Calculated properties

Formula	Symmetry	Method	Remark	Result
Ba2CoAl	R3m	PET-OMat-S (machine-learned potential)	-	second-order elastic constant C11 34.57 GPa; second-order elastic constant C12 22.08 GPa; second-order elastic constant C13 -0.16 GPa; second-order elastic constant C33 0.57 GPa; second-order elastic constant C44 -0.40 GPa
trigonal InB3P3As	P3m1, No. 156	HISS	doubtful: the cell is unstable against strain in DFT	second-order elastic constant C11 261.7 GPa; second-order elastic constant C12 69.60 GPa; second-order elastic constant C13 9.99 GPa; second-order elastic constant C33 88.92 GPa; second-order elastic constant C44 -23.33 GPa
tetragonal Rh2Ni4In2BC	I4/mmm, No. 139	DFT-PBEsol	doubtful: the cell is unstable against strain in DFT	second-order elastic constant C11 304.5 GPa; second-order elastic constant C12 184.0 GPa; second-order elastic constant C13 121.8 GPa; second-order elastic constant C33 404.7 GPa; second-order elastic constant C44 -22.01 GPa
tetragonal SrFeGe	P4/nmm, No. 129	SevenNet-0 (machine-learned potential)	not the ground state	second-order elastic constant C11 48.02 GPa; second-order elastic constant C12 8.36 GPa; second-order elastic constant C13 -0.43 GPa; second-order elastic constant C33 -0.51 GPa; second-order elastic constant C44 -0.07 GPa
tetragonal Zn4Si	I4/m, No. 87	MACE-MPA-0 (machine-learned potential)	-	second-order elastic constant C11 86.31 GPa; second-order elastic constant C12 72.63 GPa; second-order elastic constant C13 60.53 GPa; second-order elastic constant C33 96.37 GPa; second-order elastic constant C44 -11.88 GPa
tetragonal LaScCu2O2Te2	P4mm, No. 99	MACE-MPA-0 (machine-learned potential)	doubtful: the cell is unstable against strain in DFT	second-order elastic constant C11 126.2 GPa; second-order elastic constant C12 34.65 GPa; second-order elastic constant C13 41.32 GPa; second-order elastic constant C33 79.57 GPa; second-order elastic constant C44 -48.37 GPa
HfTaF6	Fm-3m	SevenNet-l3i5 (machine-learned potential)	-	second-order elastic constant C11 273.4 GPa; second-order elastic constant C12 26.14 GPa; second-order elastic constant C44 -4.78 GPa
tetragonal Na2BaPtO4	I-4m2, No. 119	MACE-MPA-0 (machine-learned potential)	-	second-order elastic constant C11 28.60 GPa; second-order elastic constant C12 152.2 GPa; second-order elastic constant C13 29.06 GPa; second-order elastic constant C33 92.88 GPa; second-order elastic constant C44 15.13 GPa
tetragonal ZrGa2Al3	P-4m2, No. 115	SevenNet-0 (machine-learned potential)	doubtful: the cell is unstable against strain in DFT	second-order elastic constant C11 108.2 GPa; second-order elastic constant C12 76.72 GPa; second-order elastic constant C13 56.53 GPa; second-order elastic constant C33 138.8 GPa; second-order elastic constant C44 -2.60 GPa
Sc2TeSe3	P-4m2	SevenNet-0 (machine-learned potential)	-	second-order elastic constant C11 102.1 GPa; second-order elastic constant C12 110.7 GPa; second-order elastic constant C13 57.01 GPa; second-order elastic constant C33 95.22 GPa; second-order elastic constant C44 8.24 GPa
LaZr2NbO8	I-4	DFT-PBEsol	doubtful: the cell is unstable against strain in DFT	second-order elastic constant C11 268.9 GPa; second-order elastic constant C12 95.35 GPa; second-order elastic constant C13 99.09 GPa; second-order elastic constant C33 248.2 GPa; second-order elastic constant C44 20.78 GPa
trigonal Hf3C2N	P-3m1, No. 164	DFT-PBEsol	doubtful: two programs disagree under PBEsol	second-order elastic constant C11 524.2 GPa
CsLiS	R-3m	PET-OMAD-S (machine-learned potential)	-	second-order elastic constant C11 20.09 GPa; second-order elastic constant C12 4.12 GPa; second-order elastic constant C13 -0.29 GPa; second-order elastic constant C33 -0.58 GPa; second-order elastic constant C44 -0.05 GPa
tetragonal CdTaN2	I41/amd, No. 141	PET-MAD-S 1.6 (machine-learned potential)	-	second-order elastic constant C11 386.5 GPa; second-order elastic constant C12 191.0 GPa; second-order elastic constant C13 114.2 GPa; second-order elastic constant C33 267.6 GPa; second-order elastic constant C44 -15.34 GPa
cubic MgAuCuSn	F-43m, No. 216	DFT-HSE06	doubtful: the cell is unstable against strain in DFT	second-order elastic constant C11 69.36 GPa; second-order elastic constant C12 89.32 GPa; second-order elastic constant C44 14.05 GPa
tetragonal CuCoPd2As2	P-4m2, No. 115	DFT-PBEsol	doubtful: the cell is unstable against strain in DFT	second-order elastic constant C11 188.1 GPa; second-order elastic constant C12 143.0 GPa; second-order elastic constant C13 145.3 GPa; second-order elastic constant C33 251.7 GPa; second-order elastic constant C44 -81.03 GPa
tetragonal Ca2OTe	P4/nmm, No. 129	PET-OMat-S (machine-learned potential)	-	second-order elastic constant C11 70.36 GPa; second-order elastic constant C12 81.19 GPa; second-order elastic constant C13 18.30 GPa; second-order elastic constant C33 90.05 GPa; second-order elastic constant C44 18.81 GPa
rhombohedral Ag3AuSe2	R32, No. 155	PET-OMAD-S+D3(BJ) (machine-learned potential)	-	second-order elastic constant C11 93.56 GPa; second-order elastic constant C12 85.81 GPa; second-order elastic constant C13 29.19 GPa; second-order elastic constant C33 92.09 GPa; second-order elastic constant C44 -3.49 GPa
rhombohedral Si4GePd3	R3, No. 146	DFT-PBEsol	-	second-order elastic constant C11 166.4 GPa; second-order elastic constant C12 141.7 GPa; second-order elastic constant C13 110.5 GPa; second-order elastic constant C33 173.1 GPa; second-order elastic constant C44 54.69 GPa
tetragonal Li3Te2	P4mm, No. 99	DFT-PBEsol	doubtful: the cell is unstable against strain in DFT	second-order elastic constant C11 9.78 GPa; second-order elastic constant C12 46.56 GPa; second-order elastic constant C13 9.82 GPa; second-order elastic constant C33 39.85 GPa; second-order elastic constant C44 4.90 GPa
tetragonal MoRuAu	I4mm, No. 107	DFT-HSE06	doubtful: the cell is unstable against strain in DFT	second-order elastic constant C11 229.8 GPa; second-order elastic constant C12 344.5 GPa; second-order elastic constant C13 181.1 GPa; second-order elastic constant C33 285.2 GPa; second-order elastic constant C44 104.3 GPa
trigonal Cd3Ga2	P-3m1, No. 164	PET-OMat-S (machine-learned potential)	-	second-order elastic constant C11 34.25 GPa; second-order elastic constant C12 31.89 GPa; second-order elastic constant C13 29.78 GPa; second-order elastic constant C33 41.93 GPa; second-order elastic constant C44 -1.74 GPa
cubic KMgRhH6	F-43m, No. 216	MACE-MPA-0 (machine-learned potential)	doubtful: the cell is unstable against strain in DFT	second-order elastic constant C11 74.97 GPa; second-order elastic constant C12 29.64 GPa; second-order elastic constant C44 -114.5 GPa
CoAl2	Fm-3m	EAM (force field)	-	second-order elastic constant C11 133.3 GPa; second-order elastic constant C12 86.22 GPa; second-order elastic constant C44 0.06 GPa
tetragonal LaLi4Ag2	I4/mmm, No. 139	PET-OMAD-S (machine-learned potential)	-	second-order elastic constant C11 31.77 GPa; second-order elastic constant C12 36.29 GPa; second-order elastic constant C13 18.96 GPa; second-order elastic constant C33 73.25 GPa; second-order elastic constant C44 5.80 GPa
tetragonal ordered Sn0.5Ge0.5As	I-42d, No. 122	DFT-PBEsol	doubtful: the cell is unstable against strain in DFT	second-order elastic constant C11 101.7 GPa; second-order elastic constant C12 65.32 GPa; second-order elastic constant C13 33.53 GPa; second-order elastic constant C33 26.87 GPa; second-order elastic constant C44 11.90 GPa
tetragonal CaAgSiGe2	I4mm, No. 107	PET-OMat-S (machine-learned potential)	-	second-order elastic constant C11 58.80 GPa; second-order elastic constant C12 79.63 GPa; second-order elastic constant C13 55.00 GPa; second-order elastic constant C33 94.77 GPa; second-order elastic constant C44 21.19 GPa
trigonal PdAu2InSb	P3m1, No. 156	DFT-HSE06	doubtful: the cell is unstable against strain in DFT	second-order elastic constant C11 113.3 GPa; second-order elastic constant C12 115.8 GPa; second-order elastic constant C13 87.68 GPa; second-order elastic constant C33 90.96 GPa; second-order elastic constant C44 18.34 GPa
tetragonal LaCu4In2	I4/mmm, No. 139	PET-MAD-S 1.6 (machine-learned potential)	doubtful: the cell is unstable against strain in DFT	second-order elastic constant C11 179.5 GPa; second-order elastic constant C12 38.76 GPa; second-order elastic constant C13 49.69 GPa; second-order elastic constant C33 146.4 GPa; second-order elastic constant C44 -73.28 GPa
trigonal potassium hexachloroplumbate	P-3m1, No. 164	PET-OMat-S (machine-learned potential)	-	second-order elastic constant C11 17.54 GPa; second-order elastic constant C12 9.44 GPa; second-order elastic constant C13 -0.19 GPa; second-order elastic constant C33 3.56 GPa; second-order elastic constant C44 -5.53 GPa
tetragonal MnCo4	I4/m, No. 87	DFT-r2SCAN	doubtful	second-order elastic constant C11 233.8 GPa; second-order elastic constant C12 147.5 GPa; second-order elastic constant C13 148.1 GPa; second-order elastic constant C33 220.0 GPa; second-order elastic constant C44 90.64 GPa; highest Γ-point phonon frequency of the simulation cell 286.6 cm^-1
tetragonal TiCu2Ni2	I4/mmm, No. 139	DFT-PBEsol	doubtful: the cell is unstable against strain in DFT	second-order elastic constant C11 152.1 GPa; second-order elastic constant C12 217.1 GPa; second-order elastic constant C13 149.1 GPa; second-order elastic constant C33 284.0 GPa; second-order elastic constant C44 95.86 GPa